{"formula": "SiHCl3 on pristine rutile-type SnO2(110)", "case": "coverage 0.78 × 10¹⁴ cm⁻², molecular state", "xc": "r²SCAN+rVV10", "remark": "at best metastable, as a reacted form is lower in r2SCAN+rVV10", "shortest bond from adsorbate Cl to surface Sn [Å]": 2.84, "largest-magnitude change in Si-Cl bond length on adsorption (signed) [Å]": 0.043, "largest-magnitude change in Si-H bond length on adsorption (signed) [Å]": -0.009}
{"formula": "wurtzite aluminum nitride", "case": "Ca-on-Al substitution adjacent to a Mg-on-Al substitution, charge +1, spin 3/2, about Cs symmetry, nucleus: Al with 4 N at 1.85 to 1.95 Å, 4.08 Å from the atom with the most spin, mean of 2 alike", "xc": "DD-PBE0 on HSE06 geometries", "remark": "a state with opposed spins is lower; the ground state is unsure; the isotropic part lacks core polarization", "isotropic hyperfine parameter a for ²⁷Al [MHz]": -7.17, "b(²⁷Al) = (A∥ − A_iso)/2 [MHz]": 0.31}
{"formula": "beta-gallium oxide", "case": "Mn-on-Ga substitution, charge -1, spin 5/2, on the Ga site with 6 O at a mean 2.00 Å, about Cs symmetry, nucleus: Mn with 6 O at 2.06 to 2.25 Å, part of the defect and with the most spin", "xc": "hybrid DFT (HSE06)", "integrated spin magnetization in the atom's Voronoi volume [electrons]": 4.626, "PAW-sphere s spin population of the atom [electrons]": 0.020, "site-projected net spin of p character (PAW sphere) [electrons]": 0.024, "d-orbital spin population in the atom's PAW sphere [electrons]": 4.522}
{"formula": "interstitial H in amorphous In-Ti-O with an In/Ti atomic ratio of 5/1", "case": "structure 2, 155 atoms per cell", "xc": "hybrid DFT (HSE06)", "remark": "a learned potential made the glass; not checked against measurements; the RPA puts such levels lower in energy", "depth of the (+1/-1) level below the conduction band edge with each charge state at its most stable site and only the hydride counted at -1 [eV]": -1.00, "E_CBM − ε(+1/-1), each charge state in its own ground-state site [eV]": -0.47}
{"formula": "tetragonal copper dialuminide (CuAl2)", "sg": "I4/mcm, #140", "case": "freestanding 0.75-nm-thick (101)-oriented thin film, conduction along [1-1-1] at 300 K, partitioned by atomic-sphere projection weights, slab of 12 atomic layers cleaved to leave Al 0.34 Å above the underlying Cu plane on each face, ordered array of 4.3 N adatoms per nm² on the upper face", "xc": "DFT (r2SCAN)", "remark": "partly reconstructed from the ideal cut", "ballistic conductance projected onto the N adsorbate, normalized to the total [%]": 6.2, "layer-resolved ballistic conductance fraction (layer 1 from the top, Al plane) [%]": 2.8, "layer-resolved ballistic conductance fraction (layer 2 from the top, Cu plane) [%]": 10.1, "layer-resolved ballistic conductance fraction (layer 3 from the top, Al plane) [%]": 3.6, "layer-resolved ballistic conductance fraction (layer 4 from the top, Al plane) [%]": 4.6, "layer-resolved ballistic conductance fraction (layer 5 from the top, Cu plane) [%]": 14.5}
{"formula": "α-beryllium oxide", "case": "B-on-Be substitution, trigonal C_3v center, charge q = +1", "xc": "PBEsol at r²SCAN's lattice", "average B–O bond length over 4 bonds to the defect B [Å]": 1.509}
{"formula": "bare W(110)", "case": "surface W atom (bonded to H and 10 W; level with the adsorbate-free surface's top heavy atom; one of 2 alike) beside the adsorbed product of the step B2H6 → H* + B2H5* (B2H6 dissociates at its B-H bond), coverage 0.88 per nm²", "xc": "r²SCAN ΔSCF on r²SCAN+rVV10 geometries", "remark": "its lab check passed, but had no case like this; the product may have lower forms", "binding energy of the W 4f7/2 photoemission line (zero at the Fermi level, calibrated using one measured line) [eV]": 31.19, "W 4f7/2 chemical shift referenced to the substrate's own W 4f7/2 line [eV]": -0.20, "W 4f7/2 initial-state shift vs. the substrate line [eV]": -0.06, "core-hole screening contribution to the W 4f7/2 BE shift relative to the substrate signal [eV]": -0.14}
{"formula": "a 3-atom Fe cluster on bare GaAs(110)", "case": "lowest form found, unreacted with the surface", "xc": "rev-vdW-DF2", "remark": "the same calculation in r2SCAN+rVV10 missed its lab check; an atom lies within the surface; rests on an intact structure that is metastable against reacting with the surface", "binding energy per atom relative to isolated adatoms (positive = bound) [eV]": 0.46, "E_(N−1) + E1 − EN (adsorbed clusters and isolated adatom) [eV]": 0.63, "formation energy per atom with respect to bulk metal [eV]": 1.67, "mean adsorption energy per atom relative to free atoms (positive = exothermic) [eV]": 3.36}
{"formula": "clean Ni(100) surface with adsorbed methanol", "case": "coverage 1.04 × 10¹⁴ cm⁻², molecular state", "xc": "r²SCAN+rVV10", "remark": "this method missed its lab check", "adsorption energy E_ads (negative = exothermic) [eV]": -1.03}
{"formula": "interstitial C atom at the Al3Sc(111) / N-terminated wz-AlN(000-1) coincidence heterointerface", "case": "one solute per 1.16 nm² of interface, lattice-matched at 4:13 surface cells with a 13.9° twist, mismatch strain of 3.2% and 3.2% taken up by AlN", "xc": "RPBE", "remark": "the same calculation in r2SCAN missed its lab check; an idealized interface, with no sites tried inside the AlN; the conductor would break within itself first; the fracture surfaces are metastable; includes a transfer of charge that parted faces wouldn't have", "solute-induced change in the work of separation per solute atom in the Rice-Wang model, solute on the AlN side after fracture (negative = embrittling) [eV]": -1.31}
{"formula": "the reaction N2O* → NO* + N* on Ru(0001) precovered with 5.9 CH3 per nm²", "case": "1.02 nm² cell", "xc": "RPBE//rev-vdW-DF2", "intrinsic activation energy of the surface step, from the adsorbed reactant [eV]": 0.33, "activation barrier for the back reaction starting from separately adsorbed products [eV]": 2.33, "TS energy vs. gas-phase reactant [eV]": 0.12, "ETS(covered) − ETS(clean), both relative to the gas phase [eV]": 0.27}
{"formula": "single Se atom on free-standing 1L h-BN with a four-atom vacancy of one B plus its three first neighbours", "case": "saddle-point configuration for penetration", "xc": "r²SCAN+rVV10", "remark": "bonds of the sheet break open", "max. harmonic vib. freq. of the guest (frozen host) [cm^-1]": 351, "2nd highest harmonic wavenumber of the guest with the sheet frozen [cm^-1]": 288}
{"formula": "rhombohedral perovskite lanthanum aluminate", "case": "W-on-La substitution", "xc": "DFT (r2SCAN)", "remark": "this charge state isn't settled", "d_min(W–O), q = -1 [Å]": 2.11, "distance of the W atom from the lattice site, charge -1 [Å]": 0.94, "d_min(W–O), q = -2 [Å]": 2.20, "distance of the W atom from the lattice site, charge -2 [Å]": 0.82}
{"formula": "6.25 cat% Al-doped polar orthorhombic ZrO2 (Pca21) with charge-compensating vacancies on 1.56% of the oxygen sites and dopants sequentially filling neighboring cation layers perpendicular to the c axis", "case": "0 GPa, relaxed Zr30Al2O63 supercell, single domain, 1-axis on the long axis, 3-axis on the polarization vector as defined from cubic fluorite", "xc": "DFT-LDA", "remark": "not checked against measurements", "piezoelectric strain coefficient d33 [pm/V]": -2.7, "piezoelectric strain coefficient d31 [pm/V]": -1.3, "piezoelectric strain coefficient d32 [pm/V]": -2.7, "piezoelectric strain coefficient d15 [pm/V]": -1.8, "piezoelectric strain coefficient d24 [pm/V]": 10.8, "d33,f of a substrate-clamped film along the c axis [pm/V]": -4.07}
{"formula": "product complex of the gas-phase ligand exchange TiCpCl3 + Zn(C2H5)2 → Ti(C2H5)CpCl2 + Zn(C2H5)Cl", "case": "S = 0", "xc": "ωB97X-D3(BJ)", "d(Zn–Cl) for the bond formed by the reaction [Å]": 2.17, "Mayer bond order (MBO) of the Zn–Cl bond created during the reaction": 0.89}
{"formula": "Ge(111) surface with each topmost Ge atom bonded to one H atom", "case": "etch step (*Ge)GeHF2 + HF(g) → *GeH + GeHF3(g) (HF breaking the last Ge-Ge back bond), supercell cross-section 1.25 nm²", "xc": "transition-state theory on HSE06-D3(BJ)//r²SCAN+rVV10", "remark": "r2SCAN+rVV10 missed its lab check on barriers", "log10 of the elementary-step rate per free surface site in s⁻¹ from the gas at p = 1 Torr and T = 25 °C": -23.7, "log10 of the elementary-step rate per free surface site in s⁻¹ from the gas at p = 1 Torr and T = 250 °C": -12.2, "log10 of the elementary-step rate per free surface site in s⁻¹ from the gas at p = 1 Torr and T = 600 °C": -5.9, "common logarithm of the rate coefficient in s⁻¹ for crossing the barrier from the adsorbed state at 25 °C": -19.4, "common logarithm of the rate coefficient in s⁻¹ for crossing the barrier from the adsorbed state at 250 °C": -5.8, "common logarithm of the rate coefficient in s⁻¹ for crossing the barrier from the adsorbed state at 600 °C": 1.4}
{"formula": "bare β-Si3N4 (0001) surface", "case": "surface N atom (bonded to 2 Si, and to Sn of the adsorbate; 0.1 Å below the adsorbate-free surface's top heavy atom) beside intact adsorbed Sn(NMe2)4, surface concentration Γ = 0.67 nm⁻²", "xc": "r²SCAN+rVV10", "remark": "the surface is metastable, as it has a lower form", "shortest N–Si bond length [Å]": 1.72, "max. N-Si bond distance [Å]": 1.79, "distance from surface N to the bonded Sn atom of the adsorbate [Å]": 2.14}
{"formula": "the reactant complex of the gas-phase protolysis Nb(N(CH3)2)5 + H2O2 → Nb(N(CH3)2)4(OOH) + HN(CH3)2", "case": "singlet", "xc": "ωB97M-V//ωB97X-D3(BJ)", "remark": "not checked against measurements", "relative enthalpy ΔH at 298 K (isolated reactants taken as zero) [kJ/mol]": -35.2}
{"formula": "monoclinic hafnium oxide", "sg": "P21/c, #14", "case": "Y-on-Hf substitution, in the q = -1 charge state", "xc": "HSE06 (partly with r²SCAN force constants) + T-matrix", "remark": "not checked against measurements; the defect's scattering is probably a little low; a charged defect's resonance can depend on the cell's size; the host's anharmonic force constants fit less well than usual", "lowest resonant phonon-scattering frequency, sharp or broad, from the scattering phase shifts [THz]": 8.0}
{"formula": "tetragonal N5Ta4", "sg": "I4/m, #87", "case": "interstitial Sb diffusion", "xc": "PBEsol on r²SCAN geometries", "remark": "not checked against measurements; a lower, disordered structure isn't counted", "energy cost of the true interstitial over the most stable form, where it replaces a host atom on its site [eV]": 0.80}
{"formula": "amorphous In-Ga oxide (In:Ga = 1:2)", "case": "In atom (bonded to 6 O at 2.11 to 2.35 Å), defect-free, quenched sample 7", "xc": "LAK on r²SCAN geometries", "remark": "such values missed their lab check, which had only other elements; a learned potential made the glass", "¹¹⁵In quadrupolar coupling constant C_Q [MHz]": 163}
{"formula": "SiO2 (amorphous, surface OH: 4.1 nm⁻²)", "case": "band of the bend of CH bonded to two C and Hf (mixed with the C-C stretch of CH bonded to two C and Hf; the 4th highest in wavenumber of 6 such; 2 modes per cell) at the reacting site after the step O-H* + (O)2Hf(C5H5)(NMe2)* → (O)3Hf(C5H5)* + HNMe2 (earlier: HfCp(NMe2)3 binds at O-H and loses NMe2 as HNMe2, then the grafted group loses NMe2 as HNMe2 to another O-H), supercell cross-section 1.5 nm²", "xc": "rev-vdW-DF2", "remark": "such values missed their lab check in r2SCAN+rVV10; one small patch, and a learned potential made the glass; the product may have lower forms", "mean harmonic wavenumber weighted by IR intensity [cm^-1]": 1008}
{"formula": "wurtzite ZnO", "sg": "P63mc", "case": "Cu on Zn's site next to Mg on Zn's site, charge 0, spin 1/2, about C1 symmetry, nucleus: O with 1 Mg at 1.95 Å, 1 Cu at 1.97 Å and 2 Zn at 1.97 to 1.98 Å, 1.97 Å from the atom with the most spin", "xc": "hybrid DFT (HSE06)", "¹⁷O HFC principal value Aii (lowest in magnitude) [MHz]": -4.09, "¹⁷O principal hyperfine coupling constant (middle by magnitude) [MHz]": -4.66, "oxygen-17 hyperfine interaction tensor eigenvalue farthest from zero [MHz]": -27.0, "core correction A1c to the ¹⁷O Fermi-contact hyperfine coupling [MHz]": 5.57}
{"formula": "crystalline Rh", "sg": "Fm-3m", "case": "etch reaction Rh(s) + 3 Hacac(g) → Rh(acac)3(g) + 1.5 H2(g)", "xc": "rev-vdW-DF2//r²SCAN+rVV10", "remark": "only r2SCAN+rVV10 has a lab check's verdict", "overall reaction energy per atom removed [eV]": 0.82}